Calculated properties

Compound, Symmetry, Functional, Result
trigonal Hf2NbC3, P-3m1, r²SCAN, PDOS(E_F) of hafnium 5d orbitals per eV per atom of Hf 0.16; PDOS(E_F) of niobium 4d orbitals per eV per atom of Nb 0.63; PDOS(E_F) of carbon 2p orbitals per eV per atom of C 0.16
orthorhombic Sc2Pd2Ge3, Cmcm, r²SCAN, PDOS(E_F) of scandium 3d orbitals per eV per atom of Sc 0.78; PDOS(E_F) of palladium 4d orbitals per eV per atom of Pd 0.37; PDOS(E_F) of germanium 4s orbitals per eV per atom of Ge 0.017; PDOS(E_F) of germanium 4p orbitals per eV per atom of Ge 0.34
cubic La21Fe8C12Sb7, Fm-3m, r²SCAN, PDOS(E_F) of lanthanum 5d orbitals per eV per atom of La 0.40; PDOS(E_F) of lanthanum 4f orbitals per eV per atom of La 0.072; PDOS(E_F) of iron 3d orbitals per eV per atom of Fe 0.74; PDOS(E_F) of carbon 2p orbitals per eV per atom of C 0.16; PDOS(E_F) of antimony 5s orbitals per eV per atom of Sb 0.010; PDOS(E_F) of antimony 5p orbitals per eV per atom of Sb 0.24
orthorhombic Y2ScSe3, Immm, r²SCAN, PDOS(E_F) of yttrium 4d orbitals per eV per atom of Y 0.78; PDOS(E_F) of scandium 3d orbitals per eV per atom of Sc 1.17; PDOS(E_F) of selenium 4p orbitals per eV per atom of Se 0.073
orthorhombic LaMgGa, Pnma, r²SCAN, PDOS(E_F) of lanthanum 5d orbitals per eV per atom of La 0.60; PDOS(E_F) of lanthanum 4f orbitals per eV per atom of La 0.042; PDOS(E_F) of gallium 4s orbitals per eV per atom of Ga 0.010; PDOS(E_F) of gallium 4p orbitals per eV per atom of Ga 0.23
monoclinic Zr2VN2, C2/m, r²SCAN, PDOS(E_F) of zirconium 4d orbitals per eV per atom of Zr 0.31; PDOS(E_F) of vanadium 3d orbitals per eV per atom of V 1.01; PDOS(E_F) of nitrogen 2p orbitals per eV per atom of N 0.087
orthorhombic Mn2GaAl, Pmmm, r²SCAN, PDOS(E_F) of manganese 3d orbitals per eV per atom of Mn 0.40; PDOS(E_F) of gallium 4s orbitals per eV per atom of Ga 0.006; PDOS(E_F) of gallium 4p orbitals per eV per atom of Ga 0.21; PDOS(E_F) of aluminum 3p orbitals per eV per atom of Al 0.19
monoclinic Mo2Ga2Al7, C2/m, r²SCAN, PDOS(E_F) of molybdenum 4d orbitals per eV per atom of Mo 0.58; PDOS(E_F) of gallium 4s orbitals per eV per atom of Ga 0.023; PDOS(E_F) of gallium 4p orbitals per eV per atom of Ga 0.19; PDOS(E_F) of aluminum 3p orbitals per eV per atom of Al 0.13
hexagonal TiBi, P6_3/mmc, r²SCAN, PDOS(E_F) of titanium 3d orbitals per eV per atom of Ti 1.35; PDOS(E_F) of bismuth 6s orbitals per eV per atom of Bi 0.002; PDOS(E_F) of bismuth 6p orbitals per eV per atom of Bi 0.042
tetragonal YAu2Zn6, P4/mmm, r²SCAN, PDOS(E_F) of yttrium 4d orbitals per eV per atom of Y 0.78; PDOS(E_F) of gold 5d orbitals per eV per atom of Au 0.074; PDOS(E_F) of zinc 3d orbitals per eV per atom of Zn 0.006
orthorhombic Y3MgRuIr2Zn2, Amm2, r²SCAN, PDOS(E_F) of yttrium 4d orbitals per eV per atom of Y 0.39; PDOS(E_F) of ruthenium 4d orbitals per eV per atom of Ru 0.45; PDOS(E_F) of iridium 5d orbitals per eV per atom of Ir 0.23; PDOS(E_F) of zinc 3d orbitals per eV per atom of Zn 0.008
monoclinic Sr3CaLa2Te6, C2/m, r²SCAN+rVV10, PDOS(E_F) of strontium 4d orbitals per eV per atom of Sr 0.37; PDOS(E_F) of calcium 3d orbitals per eV per atom of Ca 0.18; PDOS(E_F) of lanthanum 5d orbitals per eV per atom of La 1.45; PDOS(E_F) of lanthanum 4f orbitals per eV per atom of La 0.17; PDOS(E_F) of tellurium 5s orbitals per eV per atom of Te 0.002; PDOS(E_F) of tellurium 5p orbitals per eV per atom of Te 0.060
orthorhombic Sr2NiPd2, Immm, r²SCAN, PDOS(E_F) of strontium 4d orbitals per eV per atom of Sr 0.24; PDOS(E_F) of nickel 3d orbitals per eV per atom of Ni 0.82; PDOS(E_F) of palladium 4d orbitals per eV per atom of Pd 0.16
orthorhombic W2B3, Imm2, r²SCAN, PDOS(E_F) of tungsten 5d orbitals per eV per atom of W 0.47; PDOS(E_F) of boron 2p orbitals per eV per atom of B 0.086
orthorhombic TaPtSe5, Cmcm, r²SCAN+rVV10, PDOS(E_F) of platinum 5d orbitals per eV per atom of Pt 0.11; PDOS(E_F) of tantalum 5d orbitals per eV per atom of Ta 0.053; PDOS(E_F) of selenium 4p orbitals per eV per atom of Se 0.23
orthorhombic Mg6ZnBi, Amm2, r²SCAN, PDOS(E_F) of zinc 3d orbitals per eV per atom of Zn 0.004; PDOS(E_F) of bismuth 6s orbitals per eV per atom of Bi 0.011; PDOS(E_F) of bismuth 6p orbitals per eV per atom of Bi 0.33